Calculated properties

BaMnP2Se8 (space group P-3), (11-20) surface, 9.1 Å slab by r²SCAN => magnetic moment per atom 0.25 μ_B/atom